Mg1 Si8 Sr3 [R32]; SevenNet-0 (machine-learned potential) (remark: doubtful: it relaxed to a cell whose proportions differ from the given one's by over 8%); frequency of the lowest Γ-point optical mode (negative values denote imaginary frequencies): -65.20 cm^-1
ordered GaTe₀.₅Se₀.₅ [P6₃mc]; rev-vdW-DF2; frequency of the lowest Γ-point optical mode (negative values denote imaginary frequencies): 21.00 cm^-1
ordered Si₀.₁₂₅Ge₀.₈₇₅ [P4̄3m], under biaxial strain of -0.8% in the (111) plane; Tersoff (force field); frequency of the lowest Γ-point optical mode (negative values denote imaginary frequencies): 156.8 cm^-1
Al1 Nb1 Os2 [Fm3̄m]; PBE; frequency of the lowest Γ-point optical mode (negative values denote imaginary frequencies): 185.5 cm^-1
alpha-Ti [P63/mmc], +1.6% biaxial strain in the (0001) plane; PBEsol; frequency of the lowest Γ-point optical mode (negative values denote imaginary frequencies): 132.5 cm^-1
In4PAs3 [P-43m], +0.8% uniaxial strain along [111]; r2SCAN; frequency of the lowest Γ-point optical mode (negative values denote imaginary frequencies): 56.19 cm^-1
Ga1 P1 [R3̄m], +1% equibiaxial strain in (112̄0), other strain components zero; r2SCAN; frequency of the lowest Γ-point optical mode (negative values denote imaginary frequencies): 79.00 cm^-1; mean electronic dielectric constant ε_∞: 11.12; orientationally averaged refractive index in the long-wavelength limit: 3.335; vs observed: unstrained Ga1 P1 (F-43m): electronic permittivity 9.036 (300 K); unstrained Ga1 P1 (zincblende, F-43m): refractive index 3.452 (300 K)
cubic perovskite CsCaCl3 [Pm-3m], +3% biaxial strain in the (110) plane; r2SCAN+rVV10; frequency of the lowest Γ-point optical mode (negative values denote imaginary frequencies): 39.54 cm^-1
Co2 Ti1 [Fd3̄m], at the lattice parameters of ZrCo₂; EAM (force field); frequency of the lowest Γ-point optical mode (negative values denote imaginary frequencies): 60.87 cm^-1
Al2SeS, sheet, +2% biaxial strain in its plane; PBEsol; frequency of the lowest Γ-point optical mode (negative values denote imaginary frequencies): 70.71 cm^-1
Br1 I5 Rb2 Si1 [I4mm]; MACE-MPA-0 (machine-learned potential); frequency of the lowest Γ-point optical mode (negative values denote imaginary frequencies): -28.74 cm^-1
Al1 Na1 Si1 [P4/nmm], under uniaxial strain of +1.5% in the [001] direction, other dimensions fixed; PBEsol; frequency of the lowest Γ-point optical mode (negative values denote imaginary frequencies): 105.1 cm^-1